Crystal  Space group  Case  Functional  Remark  Result
orthorhombic LaBaNSe  Pca2$_{1}$  -  PET-OMat-S (machine-learned potential)  -  formation energy -1.61 eV per atom
trigonal PtNi  P3m1  (11-20) slab, 4.0 Å slab  DFT-HSE06  doubtful: it includes the strain energy of another functional's geometry  surface energy 1.90 J/m²